First-principles data

According to harmonic transition-state theory on RPBE//rev-vdW-DF2, the elementary step *SiBr₃Cl → *SiBr₃ + *Cl on the Si/Ti-terminated (131) facet of TiSi₂ (C54 structure, a < b < c) (remark: it probably has a faster way to split; only an estimate, as no saddle converged; a reactant or product has no intact minimum) has a lg(k_rev/s⁻¹) at 300 °C, site-normalised, unit coverages of -7.4.
At the harmonic transition-state theory on r2SCAN+rVV10//rev-vdW-DF2 level, the dissociation of adsorbed SiCl₂ into adsorbed SiCl and Cl on Si-precovered Mo(110) (14.3 Si atoms per nm²) (A = 1.12 nm²) (remark: the same calculation in rev-vdW-DF2 missed its lab check on clean surfaces' barriers) shows a lg(k_rev/s⁻¹) at 300 °C, site-normalised, unit coverages of 4.1 and a reactive sticking coefficient at 300 °C (log10) of 0.0.